First-principles data

## SnSO4 in P-1
r²SCAN+rVV10 shifted to the HSE06 gap results
static refractive index n(0): 1.85
ε_inf: 3.44
RI at 589 nm: 1.89
Δn (long-wavelength limit): 0.053
refractive-index anisotropy at 589 nm: 0.061
Abbe value: 32